1. the gas-phase reaction Mo(C6H6)(CO)3 → Mo(CO)3 + C6H6: PBE0-D3(BJ) (remark: not checked against measurements) Δ_rH(298 K) 250.0 kJ mol⁻¹, ΔS at 298 K and 1 bar 169 J/(mol K)
2. GeCl3 + rearranged NSi2H6⁺ + 2e⁻ channel in the electron ionization of gas-phase GeCl3(NSi2H6): PBE0-D3(BJ)//ωB97X-D3(BJ) (remark: not checked against measurements) thermodynamic energy threshold E_thr at 0 K 9.54 eV
3. isolated Na⁰–Xe⁰ atom pair, lowest state found, head-on (180° c.m. scattering), c.m. energies: scalar-relativistic MP2 (remark: not checked against measurements) minimum approach distance at an energy of 1 eV 2.444 Å, minimum approach distance at an energy of 3 eV 2.095 Å, minimum approach distance at an energy of 10 eV 1.722 Å, minimum approach distance at an energy of 30 eV 1.367 Å, minimum approach distance at an energy of 100 eV 1.019 Å, minimum approach distance at an energy of 300 eV 0.773 Å
4. non-crystalline In-Ga oxide of metal composition In:Ga = 1:2, O atom (neighbours Ga at 1.83 Å (which has 4 O), Ga at 1.98 Å (4 O), In at 2.08 Å (6 O); 3.77 Å from the defect) at interstitial H (charge -1; as H on metal; nearest metals Ga at 1.8 Å, In at 1.9 Å, In at 2.7 Å, Ga at 2.9 Å and Ga at 3.4 Å): r2SCAN meta-GGA (remark: not checked against measurements; a learned potential made the glass; usually not the lowest form at this charge; without the cell's charged background, about 0.2 eV higher per unit of positive charge; with the core hole its sign may differ) O 1s XPS binding energy shift (initial-state approximation) referenced to the mean of all O sites in the defect-free film -0.33 eV, initial-state O 1s core-level shift (CLS) from the same atom's binding energy in the pristine structure -0.33 eV
5. O in place of one Ti atom 1.3 Å below the Al-terminated γ-TiAl(110) surface, indices of the four-atom cell, O relaxes off the site: BEEF-vdW on rescaled rev-vdW-DF2 geometries (remark: the same calculation in rev-vdW-DF2 missed its lab check on pure metals) energy to replace one titanium atom with oxygen, using gaseous H2O minus H2 as the source and solid titanium as the sink -0.33 eV, impurity segregation energy, E(this site) − E(same site type 4.2 Å deep) -0.73 eV
6. the transition state of the gas-phase protolysis SiH4 + HCl → SiH3Cl + H2, singlet path: ωB97X-D3(BJ) interatomic distance of the nascent H-H bond 0.91 Å, forming H···H Mayer bond order 0.47
7. W(NtBu)2(NMe2)2 adsorbed on amorphous HfO2 with 6.7 OH per nm², not dissociated, surface concentration 0.42E14 cm-2: r²SCAN+rVV10 (remark: one small patch, and a learned potential made the glass; at best metastable, as a reacted form is lower in r2SCAN+rVV10) shortest adsorbate–surface N–Hf distance 2.47 Å, shortest adsorbate–surface W–O distance 2.29 Å, largest change in tungsten-nitrogen bond length on adsorption 0.148 Å, largest change in carbon-nitrogen bond length on adsorption 0.031 Å, largest change in carbon-hydrogen bond length on adsorption -0.012 Å
8. water attack facilitated by NH3(aq) on the SiN_x model cluster Si(NHSiH3)2F-NHSiH3 with rupture of the Si–N bond, associative pathway, 3 additional explicit waters, etchant concentration 1 mol/L: B3LYP-D4/C-PCM (remark: this method missed its lab check; a lower path may exist; ωB97M-V's Si-N barriers are far below those from measured etch rates) Gibbs energy change at 25 °C on going from the structure at the foot of the ωB97M-V barrier to the one at its top 58.1 kJ mol⁻¹
9. Hf0.5Zr0.5O2:Mg (Pca2₁, 3.12% cation-site substitution, 1.56% of O sites vacant for charge balance), (111) film, -3% biaxial strain, Zr16Hf15MgO63 SQS cell, homogeneous polarization switching with polar and spacer layers interchanged: r2SCAN meta-GGA (remark: not checked against measurements) ferroelectric switching barrier 30.9 meV per formula unit, energy offset of the reversed-polarization state from the starting state, without dopant migration 28.7 meV per formula unit, P_sp (half the switching charge along c) 50.0 μC/cm²
10. amorphous indium gallium zinc oxide with an atomic ratio of In:Ga:Zn = 4:2:3, O atom (bonded to 3 In at 2.04 to 2.12 Å), pristine structure from quench run 2: r²SCAN with semicore states (remark: such values missed their lab check; a learned potential made the glass) NQCC C_Q for ¹⁷O 6.23 MHz
11. hydrogen-passivated Si(100)-2×1 surface with one hydrogen atom on each dimer atom, etch step (*O)(*Si)(*SiH)SiF + HF(g) + H2O(g) → (*O)(*SiH)SiF2 + *SiH + H2O(g) (HF breaking the Si-Si back bond, with H2O as the proton's relay; O inserted in one of its back bonds), periodic slab with a lateral area of 1.18 nm²: r²SCAN+rVV10 (remark: the saddle covers only a later part of the step; so low a frequency is only rough) lower bound on the imaginary frequency of the transition state 70 cm^-1
12. gas-phase dissociative ionization e⁻ + AlMe(OSiH3) → Al(OSiH3) + CH3⁺ + 2 e⁻: B2GP-PLYP-D3(BJ)//ωB97X-D3(BJ) (remark: not checked against measurements) thermodynamic energy threshold E_thr at 0 K 11.13 eV
13. loss of O⁻ from AsO2Br on gas-phase electron attachment to leave neutral AsOBr: r²SCAN-D4//ωB97X-D3(BJ) (remark: not checked against measurements) thermodynamic energy threshold E_thr at 0 K 1.52 eV
14. a-WO3 surface (4.1 OH nm⁻²) representing the native oxide of tungsten, reaction O-H* + Ru(dmbd)(CO)3 → O-Ru(CO)3(dmbd·H)* (Ru(dmbd)(CO)3 = tricarbonyl(2,3-dimethylbutadiene)ruthenium), lateral cell area: 1.46 nm²: optB88-vdW//r²SCAN+rVV10 (remark: not checked against measurements; one patch of a glass that a learned potential made) reaction energy before product desorption, relative to the separated reactants -1.02 eV
15. HfZrO4 (hafnium zirconate) (No. 7), lanthanum incorporated on the zirconium sublattice (LaZr), polar orthorhombic phase, Hf and Zr in alternate (001) planes, charge +2, spin 3/2, about C1 symmetry, nucleus: O with 2 Zr at 2.16 to 2.20 Å, 1 Hf at 2.25 Å and 1 O at 2.30 Å, with the most spin: r²SCAN on HSE06 geometries (remark: a lower, rearranged state exists; the ground state is unsure; the defect's images may have set the spin's place) ¹⁷O quadrupolar coupling constant C_Q -8.05 MHz, Voronoi spin population of the atom 0.559 electrons
16. few-layer WS2 (N = 6, stacking order AbA BcB AbA BcB AbA BcB), sites labeled bottom to top, uppercase for anions and lowercase for cations: r²SCAN+rVV10 (remark: not checked against measurements) areal binding energy per interlayer interface 22.39 meV/Å²